Calculated properties

As-doped 2H-WS₂ (P63/mmc) with 1% of S sites substituted (3.7×10²⁰ cm⁻³), neutral dopants periodically arranged in the layered bulk, cell fixed to the undoped r2SCAN+rVV10 one, spin-orbit interaction omitted / TASK on r2SCAN+rVV10 geometries (remark: not checked against measurements) / energy of the conduction valley at 0.25 of the way from K to H relative to the band edge (undoped host): 0.022 eV / change on doping in the energy of the conduction valley at 0.25 of the way from K to H relative to the band edge: 0.009 eV
V-doped 2H-WS₂ (P63/mmc) with 2% of W sites substituted (3.7×10²⁰ cm⁻³), neutral dopants periodically arranged in the layered bulk, cell fixed to the undoped r2SCAN+rVV10 one, spin-orbit interaction omitted / r2SCAN on r2SCAN+rVV10 geometries (remark: not checked against measurements) / energy of the conduction valley at 0.25 of the way from K to H relative to the band edge (undoped host): 0.169 eV / change on doping in the energy of the conduction valley at 0.25 of the way from K to H relative to the band edge: -0.019 eV
Nb-doped 2H-WSe₂ (P63/mmc) with 4.17% of W sites substituted (6.7×10²⁰ cm⁻³), neutral dopants periodically arranged in the layered bulk, cell fixed to the undoped r2SCAN+rVV10 one, spin-orbit interaction omitted / r2SCAN on r2SCAN+rVV10 geometries (remark: not checked against measurements) / energy of the conduction valley at 0.25 of the way from K to H relative to the band edge (undoped host): 0.255 eV / change on doping in the energy of the conduction valley at 0.25 of the way from K to H relative to the band edge: 0.021 eV / depth of the valence valley at K below the valence band edge (undoped host): 0.225 eV / change on doping in the depth of the valence valley at K below the valence band edge: -0.042 eV
2H-MoSe2 (P63/mmc) with Br on 6.25% of the Se sites (2.0×10²¹ cm⁻³), bulk layered crystal, periodic array of neutral dopants, at the undoped r2SCAN+rVV10 lattice, no spin-orbit coupling / HSE06 on r2SCAN+rVV10 geometries (remark: not checked against measurements; its carriers are neither clearly free nor bound) / energy of the conduction valley at 0.25 of the way from K to H relative to the band edge (undoped host): 0.171 eV / depth of the valence valley at K below the valence band edge (undoped host): 0.274 eV / change on doping in the depth of the valence valley at K below the valence band edge: -0.043 eV
Nb-doped 2H-WSe₂ (P63/mmc) with 2% of W sites substituted (3.2×10²⁰ cm⁻³), neutral dopants periodically arranged in the layered bulk, cell fixed to the undoped r2SCAN+rVV10 one, spin-orbit interaction omitted / LAK on r2SCAN+rVV10 geometries (remark: not checked against measurements) / energy of the conduction valley at 0.25 of the way from K to H relative to the band edge (undoped host): 0.260 eV / change on doping in the energy of the conduction valley at 0.25 of the way from K to H relative to the band edge: 0.000 eV / depth of the valence valley at K below the valence band edge (undoped host): 0.223 eV / change on doping in the depth of the valence valley at K below the valence band edge: -0.017 eV
2H-MoSe2 (P63/mmc) with Cl on 6.25% of the Se sites (2.0×10²¹ cm⁻³), bulk layered crystal, periodic array of neutral dopants, at the undoped r2SCAN+rVV10 lattice, no spin-orbit coupling / LAK on r2SCAN+rVV10 geometries (remark: not checked against measurements; its carriers are neither clearly free nor bound) / energy of the conduction valley at 0.25 of the way from K to H relative to the band edge (undoped host): 0.172 eV / depth of the valence valley at K below the valence band edge (undoped host): 0.315 eV / change on doping in the depth of the valence valley at K below the valence band edge: -0.034 eV
Re-doped 2H-MoSe₂ (P63/mmc) with 2% of Mo sites substituted (3.2×10²⁰ cm⁻³), neutral dopants periodically arranged in the layered bulk, cell fixed to the undoped r2SCAN+rVV10 one, spin-orbit interaction omitted / LAK on r2SCAN+rVV10 geometries (remark: not checked against measurements) / energy of the conduction valley at 0.25 of the way from K to H relative to the band edge (undoped host): 0.172 eV / change on doping in the energy of the conduction valley at 0.25 of the way from K to H relative to the band edge: -0.007 eV / depth of the valence valley at K below the valence band edge (undoped host): 0.315 eV / change on doping in the depth of the valence valley at K below the valence band edge: -0.004 eV
P-doped 2H-WS₂ (P63/mmc) with 1% of S sites substituted (3.7×10²⁰ cm⁻³), neutral dopants periodically arranged in the layered bulk, cell fixed to the undoped r2SCAN+rVV10 one, spin-orbit interaction omitted / LAK on r2SCAN+rVV10 geometries (remark: not checked against measurements) / energy of the conduction valley at 0.25 of the way from K to H relative to the band edge (undoped host): 0.163 eV / change on doping in the energy of the conduction valley at 0.25 of the way from K to H relative to the band edge: -0.002 eV
N-doped 2H-WSe₂ (P63/mmc) with 2.08% of Se sites substituted (6.7×10²⁰ cm⁻³), neutral dopants periodically arranged in the layered bulk, cell fixed to the undoped r2SCAN+rVV10 one, spin-orbit interaction omitted / r2SCAN on r2SCAN+rVV10 geometries (remark: not checked against measurements; its carriers are neither clearly free nor bound) / energy of the conduction valley at 0.25 of the way from K to H relative to the band edge (undoped host): 0.255 eV / change on doping in the energy of the conduction valley at 0.25 of the way from K to H relative to the band edge: -0.110 eV / depth of the valence valley at K below the valence band edge (undoped host): 0.224 eV
2H-WS2 (P63/mmc) with Br on 6.25% of the S sites (2.3×10²¹ cm⁻³), bulk layered crystal, periodic array of neutral dopants, at the undoped r2SCAN+rVV10 lattice, no spin-orbit coupling / TASK on r2SCAN+rVV10 geometries (remark: not checked against measurements; its carriers are neither clearly free nor bound) / energy of the conduction valley at 0.25 of the way from K to H relative to the band edge (undoped host): 0.022 eV
2H-phase WS₂ (P63/mmc) with 12.5% substitution of V for W (dopant density 2.3×10²¹ cm⁻³), neutral dopants periodically arranged in the layered bulk, cell fixed to the undoped r2SCAN+rVV10 one, spin-orbit interaction omitted / LAK on r2SCAN+rVV10 geometries (remark: not checked against measurements) / energy of the conduction valley at 0.25 of the way from K to H relative to the band edge (undoped host): 0.162 eV / change on doping in the energy of the conduction valley at 0.25 of the way from K to H relative to the band edge: -0.116 eV
Cl-doped 2H-MoSe₂ (P63/mmc) with 2.08% of Se sites substituted (6.7×10²⁰ cm⁻³), neutral dopants periodically arranged in the layered bulk, cell fixed to the undoped r2SCAN+rVV10 one, spin-orbit interaction omitted / HSE06 on r2SCAN+rVV10 geometries (remark: not checked against measurements; its carriers are neither clearly free nor bound) / energy of the conduction valley at 0.25 of the way from K to H relative to the band edge (undoped host): 0.170 eV / depth of the valence valley at K below the valence band edge (undoped host): 0.272 eV / change on doping in the depth of the valence valley at K below the valence band edge: -0.010 eV